Calculated properties

compound  system  theory  remark  VBM depth below vacuum [eV]
As2SeS2  2D sheet  DFT-PBE  -  5.71
PbSe  2D sheet, +2.4% in-plane biaxial strain  HSE06@PBE  -  4.90
BiScSeTe2  sheet  DFT (LDA)  -  5.59
BiSbTe3  2D sheet, -1.5% in-plane biaxial strain  HSE06@PBE  doubtful: the step to a band edge, which was taken from another method's bands, may not hold here  5.03